Compound  Functional  Remark  Static dielectric constant
amorphous Hf78Zr12Si10 oxynitride with 21% N  r2SCAN  a learned potential made the glass  20.1
amorphous Si82Ba18 oxide  r2SCAN  a learned potential made the glass  5.70
amorphous Ta0.89Sr0.11O2.335  r2SCAN  a learned potential made the glass  20.5
amorphous Si43Se57  r2SCAN  a learned potential made the glass  6.52
amorphous Ge35Se36Te29  r2SCAN  a learned potential made the glass  16.3
amorphous Ge35Sb26Se39  r2SCAN  a learned potential made the glass  28.2
amorphous Zr0.67W0.33O2.33  r2SCAN  a learned potential made the glass  18.2
amorphous Si0.52C0.48 (ρ = 2.292 g/cm³)  r2SCAN  a learned potential made the glass  12.5